DFT results

Calculations on O₂ adsorbed on the α-quartz SiO₂ (0001) surface (9.7 geminal silanols nm⁻²) (molecular adsorption, coverage 0.70 nm⁻²) with r2SCAN+rVV10 in VASP (remark: this method missed its lab check) yield an E_slab+ads − E_slab − E_ads,free of -0.16 eV.